{"compound": "amorphous oxide with a metal composition of In:Ga:Zn = 2:2:1", "system": "Ga atom (bonded to 4 O at 1.79 to 1.88 Å), defect-free, quenched sample 4", "method": "r2SCAN with semicore states", "remark": "such values missed their lab check; a learned potential made the glass; the sign means little, as η is near 1", "quadrupole coupling C_Q of ⁷¹Ga [MHz]": -18.3}
{"compound": "(2,4-dimethylpentadienyl)(ethylcyclopentadienyl)ruthenium adsorbed on α-cristobalite SiO2(101) with 2.4 OSiMe3 and 2.4 OH per nm²", "system": "coverage 0.61 per nm², intact", "method": "RPBE-D3//r2SCAN+rVV10", "remark": "not checked against measurements; distant slab atoms move, so it may depend on the cell's size; one of several forms of this termination", "adsorption energy (negative if bound) [eV]": -0.55}
{"compound": "the gas-phase dissociative electron attachment e⁻ + ZrCl2(NMe2) → ZrCl(NMe2) + Cl⁻", "method": "r2SCAN-D4//ωB97X-D3(BJ)", "remark": "not checked against measurements; a ground state's spin is unsure", "thermochemical threshold energy at 0 K [eV]": 1.85}
{"compound": "gaseous Ru(tmm)(CO)3", "system": "tmm: trimethylenemethane", "method": "PBE0-D3(BJ)", "dipole moment [D]": 1.61, "HOMO energy [eV]": -7.58, "calculated HOMO-LUMO gap [eV]": 6.75, "zero-point energy [kJ/mol]": 299.6, "standard entropy at 298 K [J/(mol K)]": 428}
{"compound": "neutral In–P bond hydrolysis in In(OH)2(H2O)–PH2 (InP cluster model) in water", "system": "4 further explicit waters, in pure water, hydrolysis", "method": "PBE0-D3(BJ)/SMD//B3LYP-D4", "remark": "this method missed its lab check; includes the metal's uptake of water; the metal may hold too few waters", "Gibbs energy of the reactant complex relative to the separated reactants (25 °C) [kJ/mol]": -9.4, "Gibbs energy of the first transition state relative to the separated reactants (3 H transfers, 25 °C) [kJ/mol]": 69.4, "Gibbs energy of the intermediate relative to the separated reactants (with the bond whole and no new group other than water on the metal, 25 °C) [kJ/mol]": 33.7, "Gibbs energy of the product complex relative to the separated reactants (25 °C) [kJ/mol]": 31.9}
{"compound": "SF6/α-Al2O3(0001) adsorption system, bare surface", "system": "coverage 0.73 per nm², intact", "method": "r2SCAN+rVV10", "shortest bond from adsorbate F to surface Al [Å]": 2.03, "largest change in S-F bond length on adsorption [Å]": 0.095}
{"compound": "4H-SiC", "space_group": "P63mc", "system": "vacancy of Si next to a vacancy of Si, on the hexagonal site of Si and the quasi-cubic site of Si, net spin 6 μB at charge -2 and 5 μB at charge -3, in a metastable form at charge -2 and -3", "method": "DD-r2SCAN", "remark": "the same atoms are lower as another defect; the pair isn't bound at some charges; such values missed their lab check", "vertical emission energy if radiative (electron capture at charge -2) [eV]": 0.32, "vertical photoionization energy (electron release from charge -3) [eV]": 1.01, "vertical emission energy if radiative (hole capture at charge -3) [eV]": 2.49, "vertical photoionization energy (hole release from charge -2) [eV]": 3.18}
{"compound": "bare TiN(100) surface", "system": "reaction SiMe3(OMe) → C4H11OSi* + H* (by C-H scission, with the H going to the surface's N; SiMe3(OMe) = methoxytrimethylsilane), 1.16 nm² cell", "method": "r2SCAN+rVV10", "H-N distance at the transition state (a bond that the reaction forms) [Å]": 1.25, "C-H distance at the transition state (a bond that the reaction breaks) [Å]": 1.53, "lower bound on the transition state's imaginary frequency [cm-1]": 1189}
{"compound": "the reaction AlH2F* → AlHF* + H* on Al-terminated Al3Ti(110)", "method": "rev-vdW-DF2", "remark": "this method missed its lab check", "activation barrier from the adsorbed reactant [eV]": 0.39, "energy of the transition state relative to the gas-phase reactant [eV]": -1.44}
{"compound": "Si(100)-(2×1):Cl with Cl–Si–Si–Cl dimers", "system": "C atom (in C2H6In; bonded to 3 H and In; one of 2 alike) of reacted InMe3 (split into C2H6ClIn (with Cl from the slab, with no bond to the surface) and CH3 (on Si)), coverage 0.85 per nm²", "method": "HSE06 ΔSCF on r2SCAN+rVV10 geometries", "remark": "not checked against measurements; other products may be lower", "core-level C 1s binding-energy shift (relative to C bonded to 3 H and In in gaseous InMe3) [eV]": -0.21}
{"compound": "first intermediate in the aqueous cleavage of the Si-O bond of C6H18O3Si3 (SMILES C[Si]1(C)O[Si](C)(C)[O:2][Si:1](C)(C)O1, between its mapped atoms) by acid hydrolysis with H3O⁺", "system": "3 further explicit waters, etchant at 1 mol/L, associative path; at this point: adduct", "method": "B3LYP-D4/C-PCM", "Si-O distance (bond to the leaving group) [Å]": 1.661}
{"compound": "Al(CH3) adlayer on Al-terminated RuAl(100)", "system": "1.07 nm² cell", "method": "RPBE//rev-vdW-DF2", "remark": "not checked against measurements", "mean formation energy per adsorbate (0.9 per nm², against Al(s), CH4(g) and H2(g)) [eV]": 1.39, "mean formation energy per adsorbate (4.7 per nm², against Al(s), CH4(g) and H2(g)) [eV]": 0.54, "mean formation energy per adsorbate (6.5 per nm², against Al(s), CH4(g) and H2(g)) [eV]": 0.58, "mean formation energy per adsorbate (8.4 per nm², against Al(s), CH4(g) and H2(g)) [eV]": 0.79, "mean formation energy per adsorbate (9.3 per nm², against Al(s), CH4(g) and H2(g)) [eV]": 0.93}
{"compound": "the reaction AlClF* → AlF* + Cl* on Al/Ir-terminated IrAl(110)", "method": "harmonic transition-state theory on r2SCAN+rVV10//rev-vdW-DF2", "remark": "the same calculation in rev-vdW-DF2 missed its lab check on barriers", "log10 of the forward rate constant in s⁻¹ (200 °C)": 8.4, "log10 of the forward rate constant in s⁻¹ (300 °C)": 9.2, "log10 of the forward rate constant in s⁻¹ (400 °C)": 9.8, "log10 of the backward rate constant in s⁻¹ (300 °C, per site at unit coverages)": 10.8}
{"compound": "TiSi2", "space_group": "Fddd", "system": "C54 structure, axes b < a < c, in shear on (001) along [010], other stresses relaxed", "method": "PBEsol", "remark": "not checked against measurements; in r2SCAN an instability sets in before the peak", "engineering shear strain at the peak stress [%]": 24.5}
{"compound": "dissociative electron attachment to gas-phase TaH2F yielding H⁻ and TaHF", "method": "r2SCAN-D4//ωB97X-D3(BJ)", "remark": "not checked against measurements; a ground state's spin is unsure", "thermochemical threshold energy at 0 K [eV]": 2.60}
{"compound": "AlN (amorphous)", "system": "reaction Al-N + NH3 → Al-NH2 + H-N of one molecule with one Al-N bond, at one 2.06 Å bond picked for a low transition state, with the attacked Al bonded to 5 N, and the leaving N to 4 Al at angles of 99°, 116° and 137° to the bond, in the product", "method": "r2SCAN+rVV10", "remark": "a learned potential made the glass; other bonds change too", "distance from the attacked Al to the leaving N [Å]": 2.70, "distance from the attacked Al to the molecule's N [Å]": 2.27, "distance from the molecule's N to the transferred H [Å]": 1.66, "distance from the leaving N to the transferred H [Å]": 1.03}
{"compound": "gaseous SiF4(NMe3)", "system": "name: tetrafluoro(trimethylamine)silicon", "method": "ωB97M-V//ωB97X-D3(BJ)", "remark": "not checked against measurements; the ion is at best metastable", "anion vertical detachment energy (the anion is in loosely held pieces) [eV]": 1.50}
{"compound": "isolated neutral Rb–Ag diatomic system", "system": "lowest electronic state found, relative to the separate atoms", "method": "scalar-relativistic ωB97M-V", "remark": "not checked against measurements", "interaction energy (0.3 Å apart) [eV]": 10406.2, "interaction energy (0.35 Å apart) [eV]": 7067.3, "interaction energy (0.4 Å apart) [eV]": 5015.5, "interaction energy (0.45 Å apart) [eV]": 3527.7, "interaction energy (0.5 Å apart) [eV]": 2544.3, "interaction energy (0.6 Å apart) [eV]": 1437.9}
{"compound": "near-interfacial V_O in an amorphous Al2O3/InGa3Zn2O8 bilayer, both layers amorphous", "system": "2.8 Å into the amorphous InGa3Zn2O8 from interface 2, at a site bonded to 3 Ga + 1 Zn", "method": "HSE06", "remark": "one site in one model; one charge is only metastable; the glass itself may hold the carrier; a lower structure may be missing; this method missed its lab check; includes rebonding", "mass-weighted displacement ΔQ between the charge states (+2/0) [amu^½ Å]": 30.8}
{"compound": "Σ13 (320)[001] symmetric tilt grain boundary in diamond-cubic C", "method": "HSE06", "remark": "not checked against measurements", "grain boundary energy [J/m²]": 3.931}
{"compound": "near-interfacial V_O defect with one S atom added, a-HfO2 on a-InGaZn4O7", "system": "0.6 Å into the amorphous InGaZn4O7 from interface 1", "method": "HSE06", "remark": "one site in one model; a metastable level; the glass itself may hold the carrier; this method missed its lab check", "transition level above valence band of amorphous InGaZn4O7 (+1/0) [eV]": 0.99}
{"compound": "amorphous In-Ga-Zn oxide (In:Ga:Zn = 1:1:4)", "system": "Zn atom (bonded to 4 O at 1.93 to 2.00 Å), defect-free, quenched sample 3", "method": "r2SCAN with semicore states", "remark": "such values missed their lab check; a learned potential made the glass", "quadrupole coupling C_Q of ⁶⁷Zn [MHz]": 9.6}
{"compound": "pristine Pt(111)", "system": "MoO2Cl2 adsorbed on a full inhibitor layer of ethanol (bound by EtOH → C2H5O* + ½ H2; 4.2 per nm²), less one molecule per cell,, 1.67 nm² cell", "method": "r2SCAN+rVV10", "shortest distance from the molecule's Mo to an inhibitor's O [Å]": 2.17, "shortest distance from the molecule's Cl to the surface's Pt [Å]": 2.56, "height of the precursor's Mo above the undisturbed layer's top heavy atom [Å]": 1.1, "net Bader charge of the adsorbed molecule [e]": -0.03}
{"compound": "an O vacancy in amorphous In-Zn oxide (In:Zn = 2:1)", "method": "HSE06 (relaxed in HSE06)", "remark": "a learned potential made the glass; not checked against measurements; the RPA puts such levels lower in energy; some of its traps are shallow in r2SCAN, and may ionise in a larger cell", "standard deviation over samples of the transition level (+2/0, between each charge's most stable site) [eV]": 0.15}
{"compound": "polar orthorhombic (Pca21) Hf0.5Zr0.5O2 with Mg on 3.12% of the cation sites and compensating vacancies on 1.56% of the O sites", "system": "clamped to the polar phase's (111) plane at -3% biaxial strain, in its own lowest orientation, one quasi-random Zr16Hf15MgO63 cell", "method": "r2SCAN", "remark": "not checked against measurements", "shortest edge of the pseudocubic cell [Å]": 5.010, "middle edge of the pseudocubic cell [Å]": 5.044, "longest edge of the pseudocubic cell [Å]": 5.188}
{"compound": "cyclo[C(CHCH)CHCHCHCHCH]* + * → cyclo[C(CHCH)CCHCHCHCH]* + H* over Mo(321)", "method": "r2SCAN+rVV10//rev-vdW-DF2", "remark": "the same calculation in rev-vdW-DF2 missed its lab check", "activation barrier from the adsorbed reactant [eV]": 0.84}
{"compound": "an isolated pair of neutral Ar and V atoms", "system": "lowest electronic state found, classical scattering by the repulsive part of the potential, by centre-of-mass energy", "method": "scalar-relativistic ωB97M-V", "remark": "not checked against measurements", "momentum-transfer cross section (at 100 eV) [Å²]": 3.37, "momentum-transfer cross section (at 300 eV) [Å²]": 1.92, "momentum-transfer cross section (at 1000 eV) [Å²]": 0.943, "momentum-transfer cross section (at 3000 eV) [Å²]": 0.429}
{"compound": "B20 CoSi", "space_group": "P213", "system": "Al on Si's site", "method": "r2SCAN", "remark": "not checked against measurements", "lowest principal value of the elastic dipole (positive if it expands the crystal) [eV]": 2.7, "middle principal value of the elastic dipole (positive if it expands the crystal) [eV]": 2.7, "highest principal value of the elastic dipole (positive if it expands the crystal) [eV]": 5.4}
{"compound": "M-phase (P21/c) HfO2 (011) film with 8 layers of metal ions and vacuum on both sides", "system": "with 3 × (O replaced by 2 F) on each face per 37 Å² cell", "method": "one-shot HSE06 on r2SCAN+rVV10 orbitals and geometries", "remark": "not checked against measurements; the k-mesh can miss a band edge", "electron affinity (from the bulk band edge, mean of both faces) [eV]": 4.73}
{"compound": "the gas-phase ion-pair formation e⁻ + TeHCl → TeH⁺ + Cl⁻ + e⁻", "method": "CCSD(T)//ωB97X-D3(BJ)", "remark": "not checked against measurements", "thermochemical threshold energy at 0 K [eV]": 7.91}
{"compound": "SiO2 on the polar faces of 4H-SiC (model 2)", "system": "Si atom (bonded to 4 C at 1.88 to 1.89 Å; 6.4 Å into the 4H-SiC from the interface at the C face (000-1) of 4H-SiC) in a stack", "method": "PBEsol ΔSCF on HSE06 geometries", "remark": "atoms' shifts narrowly missed their lab check; one small model of the interface; the frozen core made Si's shifts 12% too large in test molecules", "core-level Si 2p binding-energy shift (relative to the mean line inside the 4H-SiC) [eV]": 0.00, "initial-state part of the Si 2p shift (relative to the mean line inside the 4H-SiC) [eV]": 0.00, "final-state (screening) part of the Si 2p shift (relative to the mean line inside the 4H-SiC) [eV]": 0.00}
{"compound": "wurtzite GaN with Zn on 8.33% of the cation sites and Ti on 8.33% of the cation sites", "system": "(0001) film at 0% biaxial strain, one quasi-random Ga40Zn4Ti4N48 cell, single domain", "method": "r2SCAN+rVV10", "clamped-ion piezoelectric constant e33 [C/m²]": -0.96, "internal-strain part of the piezoelectric constant e33 [C/m²]": 1.86, "clamped-ion elastic constant C33 [GPa]": 440}